MgScGaO4 (space group R3m), (11-20) surface, 4.9 Å film by PBEsol => EA 2.57 eV
ε-GaTe (space group P-6m2), sheet, 1 layer by HSE06@PBE => EA 3.48 eV
BiP (space group R3m), (11-20) surface, 12.2 Å film by PBE+D3(BJ) => EA 4.12 eV
cubic CdSe(110) surface (space group F-43m, no. 216), 4.3 Å thick by HSE06@PBE => EA 3.54 eV; vs lab value: CdSe (hexagonal, P63mc): electron affinity 4.95 eV
tungsten selenide WSe2, two-dimensional (2D) nanosheet by r2SCAN+rVV10 => EA 3.72 eV
trigonal MoSeS (space group P-3m1, no. 164), two-dimensional (2D) nanosheet, 2-layer stack by PBE+D3(BJ) => EA 4.56 eV
wurtzite MgSe(11-20) surface (space group P6_3mc, no. 186), 10.5 Å thick by r2SCAN+D3(BJ) => EA 3.01 eV
orthorhombic As (space group Cmce, no. 64), two-dimensional (2D) nanosheet, 2-layer stack by LDA => EA 4.30 eV